Formula, Case, Functional, Remark, "Permeation energy barrier ΔE_perm (top of the easiest pathway through the glass, with the free gas as zero) [eV]", Ea for diffusion (highest transition state on the easiest route through the glass vs. the most stable site) [eV]
densified a-SiO2, "one NH3 molecule, at one cell's bottleneck, in a ring of 6 Si and 6 O atoms, centred 2.05 Å from the nearest atom of the undisturbed glass, closest contact H to O 1.70 Å", r2SCAN on r2SCAN+rVV10 geometries, not checked against measurements; the glass is a bond-switching model; a lower path may be missing, 2.02, 2.37